| crystal | symmetry | theory | remark | N(E) within ~0.2 eV of EF [states/eV per atom] |
|---|---|---|---|---|
| Hg3SeTe2 | P-3m1 | r²SCAN | doubtful | 0.491 |
| Hf2TiC3 | P-3m1 | GGA-PBEsol | - | 0.149 |